Simulation summary

crystal; space group; case; theory; remark; result
3C-silicon carbide; F-43m; N in an interstitial position; r2SCAN with HSE06 band edges; "a lower state may be missing; such peaks were too low in GaN"; PL peak position for radiative hole capture by the 0 charge state 0.84 eV
slab model of the tetragonal Hf0.5Zr0.5O2 (112) surface (P42/nmc, free-standing, 10 cation layers); -; indexing cell: 3.6 × 3.6 × 5.2 Å, cation order: alternating Hf/Zr planes, adsorbates: none; r2SCAN+rVV10; "not checked against measurements; it may have no barrier to the lower form; only metastable"; "surface stress along the 5.06 Å cell edge (tensile positive) -3.10 N/m; τ⊥ (surface stress normal to the 5.06 Å cell edge, tension positive) 4.54 N/m; shear surface stress abs(f12) (axis 1 along the 5.06 Å lattice vector) 0.03 N/m"
amorphous In-Zn oxide (In:Zn = 2:1); -; "Zn atom (bonded to 4 O; 3.26 Å from the defect) at an O vacancy (charge +2; the missing O was bonded to 3 In; nearest metals In at 2.2 Å, In at 2.4 Å, In at 2.6 Å, In at 3.2 Å and Zn at 3.3 Å)"; r²SCAN; "not checked against measurements; a learned potential made the glass; without the cell's charged background, about 0.2 eV higher per unit of positive charge; with the core hole its sign may differ"; "Zn 1s BE shift (initial state only) vs. mean Zn BE of the defect-free film 0.11 eV; Zn 1s binding energy shift without final-state effects, relative to the same atom in the absence of the defect 0.09 eV"
alpha-quartz silica; P3221; pair made of a F substitutional on O and H in an interstitial position, charge -1, spin 1/2, about C1 symmetry, nucleus: O with 2 Si at 1.59 to 1.71 Å, 3.02 Å from the atom with the most spin; r2SCAN on HSE06 geometries; this charge is never the stable one; "quadrupolar coupling constant χ of oxygen-17 -5.40 MHz; integrated spin magnetization in the atom's Voronoi volume 0.029 electrons"
clean Ir(111); -; "reaction SiH2Cl* → SiH2* + Cl* (further dissociation; following SiH2Cl2 → SiH2Cl* + Cl*; the grafted Si is bonded to two Ir of the surface), cell cross-section 1.02 nm² parallel to the surface"; r2SCAN+rVV10; "a ligand had already left the adsorbed group, unlike in the equation; the starting fragment isn't quite the equation's"; "Bader charge of the reacting Si atom at the transition state 2.11 e; Bader charge of the reacting Cl atom at the transition state -0.51 e"
CBr2⁻ + H dissociation channel of electron attachment to an isolated CHBr2 molecule; -; -; ωB97M-V//ωB97X-D3(BJ); not checked against measurements; thermodynamic energy threshold E_thr at 0 K 1.84 eV
ZnO (P63mc) with Si on 1.39% of the Zn sites (5.9×10²⁰ cm⁻³); -; periodic array of neutral dopants, at the undoped r2SCAN lattice, no spin-orbit coupling; TASK on r2SCAN geometries; not checked against measurements; free electrons per dopant 2
ZrO2(-111) (monoclinic, hydroxylated, bridging OH at 4.5 nm⁻²); -; "surface Zr atom (bonded to 6 O, and to N of the adsorbate; 1.5 Å below the adsorbate-free surface's top heavy atom) beside intact adsorbed SiMe3(NMe2), at a coverage of 0.75/nm²"; HSE06 ΔSCF on r2SCAN+rVV10 geometries; "its lab check passed, but had no case like this; its calibration, in a metal, may not carry over; a bond of the surface opens; less sure for a transition metal in a compound"; Zr 3d5/2 BE (vs. E_vac of the adsorbate-free surface, one-point calibration to experiment) 186.04 eV
the gas-phase dissociative ionization e⁻ + AlMe2Et → AlMeEt + CH3⁺ + 2 e⁻; -; -; CCSD(T)//ωB97X-D3(BJ); not checked against measurements; thermodynamic energy threshold E_thr at 0 K 13.33 eV
non-crystalline In-Zn oxide of metal composition In:Zn = 1:1; -; "In atom (bonded to 5 O; 3.25 Å from the defect) at interstitial H (charge -1; as a hydroxyl; nearest metals Zn at 2.4 Å, Zn at 2.6 Å, Zn at 2.7 Å, Zn at 2.7 Å and Zn at 2.9 Å)"; LAK on r2SCAN geometries; "such values missed their lab check, which had only other elements; a learned potential made the glass; it may ionize in a larger cell; metals trap two of the electrons, and in HSE06 such forms are almost never as stable as charge +1; includes a lasting rearrangement of the glass"; ¹¹⁵In nuclear quadrupole coupling constant (C_Q) -195 MHz
Be + Cs system (two neutral atoms in free space); -; different orbitals for different spins, lowest state found; scalar-relativistic r2SCAN; -; "⟨S**2⟩ at r = 0.125 Å 3.75; ⟨S**2⟩ at r = 0.15 Å 3.75; ⟨S**2⟩ at r = 0.2 Å 3.75; ⟨S**2⟩ at r = 0.25 Å 3.75; ⟨S**2⟩ at r = 0.3 Å 3.75; ⟨S**2⟩ at r = 0.35 Å 3.75"
non-crystalline In-Zn oxide of metal composition In:Zn = 1:3; -; "O atom (bonded to 1 In and 3 Zn; 2.80 Å from the defect) at interstitial H (charge +1; as a hydroxyl; nearest metals Zn at 2.3 Å, Zn at 2.3 Å, Zn at 2.5 Å, Zn at 2.5 Å and In at 2.6 Å)"; LAK on r2SCAN geometries; "such values missed their lab check; a learned potential made the glass; the sign means little, as η is near 1"; ¹⁷O quadrupole coupling C_Q (eQV_zz/h) -1.45 MHz
Mn_Ni substitution at the Σ3 (111)[1-10] STGB in CsCl-type NiAl; -; solute coverage 1.76 atoms/nm²; LDA + Landauer transport; "the same calculation in r2SCAN missed its lab check on pure metals' clean boundaries; what a magnetic solute adds depends strongly on the functional; may not be converged"; "solute-induced increase in specific grain boundary resistance 0.279 fΩ m²; resistance-area product 0.956 fΩ m²; electron reflection coefficient R (mean) 50.9 %; conductance per area from the Landauer formula 0.5326 ×10¹⁵ S/m²"
Si3N4/Si(001) stack; -; "N atom (bonded to 3 Si at 1.71 to 1.76 Å; 2.6 Å from the defect's centre; 0.1 Å into the amorphous Si3N4 from the interface) at an N dangling bond (backed by two Si) with O in place of the N (charge 0; 0.6 Å into the amorphous Si3N4 from the interface) in a stack"; HSE06 ΔSCF; "atoms' shifts narrowly missed their lab check; one small model of the interface"; defect-induced shift in the N 1s binding energy of the same atom -0.23 eV
clean Mo(110); -; "reaction Ru(tmm)(CO)3 → Ru(tmm)(CO)2* + CO* (Ru(tmm)(CO)3 = tricarbonyl(trimethylenemethane)ruthenium) at a full inhibitor layer of aniline (bound by aniline → C6H6N* + ½ H2; 2.6 per nm²), less one molecule per cell,, cell footprint 1.54 nm², gas pressure set to 10 Pa"; transition-state theory on rev-vdW-DF2//r2SCAN+rVV10; "not checked against measurements; from a constrained structure, not a true saddle; with estimated vibrations"; "Ea(from adsorbed state, 250 °C) in the Arrhenius rate law 1.58 eV; log10 of the surface reaction rate constant relative to the adsorbed state, k in s⁻¹, T = 250 °C -2.1; log10 of the backward rate constant (s⁻¹) at 250 °C 8.5; log10 of the one-way (forward) rate per site in s⁻¹ at 250 °C, with no reverse reaction -2.1"
non-crystalline Ga-Zn oxide of metal composition Ga:Zn = 1:2; -; "O atom (bonded to 1 Ga and 2 Zn; 3.35 Å from the defect) at interstitial H (charge -1; as a hydroxyl; nearest metals Zn at 2.5 Å, Zn at 2.7 Å, Zn at 2.8 Å, Ga at 2.9 Å and Ga at 3.0 Å)"; LAK on r2SCAN geometries; "such values missed their lab check; a learned potential made the glass; it may ionize in a larger cell; metals trap two of the electrons, and in HSE06 such forms are almost never as stable as charge +1"; ¹⁷O quadrupole coupling C_Q (eQV_zz/h) 4.71 MHz